First-principles data

With DFT (r2SCAN), we obtain for Cu substituting for Mg in MgLa2MnO6 [R-3] (1 in 4) a lattice constant a of 5.514 Å, a lattice constant c of 13.26 Å, a mean distance from the doped site to its 6 nearest neighbours of 2.028 Å and a change in volume per atom of -0.035 %.
With DFT (r2SCAN), we obtain for Hf3Ge [P1] a lattice constant a of 5.434 Å, a lattice constant b of 8.200 Å and a lattice constant c of 8.200 Å.
Calculations on a substitutional Ga impurity at the Fe site (site 3 of 3) in Ba₃TiFe₂O₉ [No. 164] (1-in-4 replacement) with DFT-PBEsol yield a lattice constant a of 5.646 Å, a lattice constant c of 13.78 Å, a mean distance from the doped site to its 6 nearest neighbours of 2.019 Å and a change in volume per atom of 2.914 %.
Calculations on InGaAlN₃ [No. 9] with DFT (r2SCAN) yield a lattice constant a of 9.838 Å, a lattice constant b of 5.664 Å, a lattice constant c of 5.269 Å and a β of the conventional cell of 90.09 °.
With DFT (r2SCAN), we obtain for a substitutional Tl impurity at the In site in MgRh₃In₂ [No. 123] (1-in-8 replacement) a lattice constant a of 3.187 Å, a lattice constant c of 9.464 Å, a mean distance from the doped site to its 14 nearest neighbours of 2.956 Å and a change in volume per atom of 0.572 %.
Calculations on a substitutional Sn impurity at the Si site (site 2 of 4) in Ge₃Si₂ [No. 44] (1-in-20 replacement) with DFT (r2SCAN) yield a lattice constant a of 3.955 Å, a lattice constant b of 3.957 Å, a lattice constant c of 27.97 Å, a mean distance from the doped site to its 4 nearest neighbours of 2.584 Å and a change in volume per atom of 1.219 %.
With DFT (r2SCAN), we obtain for Fe at a substitutional site (site 1 of 2) in Cu [No. 12] (1-in-27 replacement) a lattice constant a of 4.378 Å, a lattice constant b of 2.528 Å, a lattice constant c of 6.395 Å, a mean distance from the doped site to its 12 nearest neighbours of 2.538 Å and a change in volume per atom of 0.478 %.
Calculations on Sn substituting for S in 2H-TaS2 [P63/mmc] (1 in 16) with r2SCAN+D3(BJ) yield a lattice constant a of 3.303 Å, a lattice constant c of 11.96 Å, a mean distance from the doped site to its 3 nearest neighbours of 2.661 Å and a change in volume per atom of -2.189 %.
With DFT (r2SCAN), we obtain for a substitutional As impurity at the Sb site in ZnSiSb₂ [No. 122] (1-in-32 replacement) a lattice constant a of 6.050 Å, a lattice constant c of 11.91 Å, a mean distance from the doped site to its 4 nearest neighbours of 2.458 Å and a change in volume per atom of -0.727 %.
With DFT (r2SCAN), we obtain for Mn [No. 225] a lattice constant a of 3.471 Å.
With DFT-PBEsol, we obtain for a substitutional Ga impurity at the Mo site in A15 Mo₃Ge (1-in-24 replacement) a lattice constant a of 4.908 Å, a mean distance from the doped site to its 14 nearest neighbours of 2.859 Å and a change in volume per atom of 0.236 %.
Calculations on Ge₂SeTe [No. 8] with DFT (r2SCAN) yield a lattice constant a of 7.653 Å, a lattice constant b of 4.067 Å, a lattice constant c of 13.68 Å and a β of the conventional cell of 103.9 °.